DFT results

When GeZr2O6 (Cm) is calculated with SevenNet-0+D3(BJ) (machine-learned potential), the heat of formation is -2.73 eV per atom.
When HfZr5C (Cm) is calculated with r2SCAN meta-GGA, the heat of formation is -0.27 eV per atom.
We ran DFT-LDA on CuSc4AlTe8 (P-42m) and found that its heat of formation is -0.67 eV per atom.
When YSi2TaO8 (I-4m2) is calculated with MACE-MPA-0 (machine-learned potential), the heat of formation is -3.11 eV per atom.
When TaNb2 (Cmmm) is calculated with WC (remark: doubtful: it includes the strain energy of another functional's geometry), the heat of formation is 0.00 eV per atom.
When Cs2Na2MgZnO4 (C2) is calculated with DFT-LDA, the heat of formation is -1.72 eV per atom.
We ran DFT (PBEsol) on Y2PtPdP2 (P-6m2) and found that its heat of formation is -1.37 eV per atom.
We ran DFT-LDA on Zr2HgI2Br2 (C2/m) (remark: doubtful: it relaxed to a cell whose proportions differ from the given one's by over 8%) and found that its heat of formation is -1.28 eV per atom.
We ran r2SCAN+rVV10 on ScIn2N3 (P-3m1) and found that its heat of formation is -0.78 eV per atom.
We ran HSE06 hybrid DFT on Be2CdZn2S5 (R3m) (remark: doubtful: it includes the strain energy of another functional's geometry) and found that its heat of formation is -0.93 eV per atom.
When Ti2MoNi (Fm-3m) is calculated with DFT-LDA, the heat of formation is -0.31 eV per atom.
When Sr4SSe3 (Cmmm) is calculated with DFT (PBEsol), the heat of formation is -2.11 eV per atom.
When InAu2Sb (R-3m) is calculated with LAK (remark: doubtful: it includes the strain energy of another functional's geometry), the heat of formation is -0.05 eV per atom.
We ran DFT (PBEsol) on strontium triarsenide (SrAs3) (C2/m) and found that its heat of formation is -0.56 eV per atom.
We ran PET-MAD-S 1.6 (machine-learned potential) on Na5H3F2 (C2/m) and found that its heat of formation is -1.35 eV per atom.
When Cs2NaAlBrF5 (I4mm) is calculated with HSE06 hybrid DFT (remark: doubtful: it includes the strain energy of another functional's geometry), the heat of formation is -2.94 eV per atom.
When ScSbO4 (C2/m) is calculated with SCAN+rVV10 (remark: doubtful: it includes the strain energy of another functional's geometry), the heat of formation is -2.56 eV per atom.
When ordered SrBr0.25Cl1.75 (P-43m) is calculated with DFT (PBEsol), the heat of formation is -2.54 eV per atom.
We ran r2SCAN meta-GGA on Bi2Ga2AlSb5 (R3m) and found that its heat of formation is 0.00 eV per atom.
When ZnBr3 (C2) is calculated with HSE06 hybrid DFT, the heat of formation is -0.84 eV per atom.
We ran DFT-LDA on MgAg2SiTe4 (I-4) and found that its heat of formation is -0.22 eV per atom.
When CaAsPN4 (Cc) is calculated with BEEF-vdW, the heat of formation is -0.36 eV per atom.
When Ti2Si3C5 (I-4m2) is calculated with BEEF-vdW, the heat of formation is -0.18 eV per atom.
When CaAgAs (F-43m) is calculated with DFT (PBEsol), the heat of formation is -0.60 eV per atom.
When VMnIrNi (Pmmm) is calculated with r2SCAN+rVV10 (remark: doubtful), the heat of formation is -0.40 eV per atom.
We ran TM on Au5AgGa (P4/mmm) (remark: doubtful: it includes the strain energy of another functional's geometry) and found that its heat of formation is -0.04 eV per atom.
We ran SOGGA on AsSeBr (R3m) (remark: doubtful: it includes the strain energy of another functional's geometry) and found that its heat of formation is -0.35 eV per atom.
When GeSi3C6 (Cm) is calculated with DFT (PBEsol), the heat of formation is 0.50 eV per atom.
We ran DFT-LDA on KMg4Sb3 (P4/mmm) and found that its heat of formation is -0.48 eV per atom.
When La2Zn2Sn (Immm) is calculated with BEEF-vdW, the heat of formation is -0.48 eV per atom.
When Tl2GeClBr3 (Immm) is calculated with HSE06 hybrid DFT, the heat of formation is -0.85 eV per atom.
We ran r2SCAN+D3(BJ)-ATM on LiGaSe2 (I-42d) and found that its heat of formation is -1.06 eV per atom.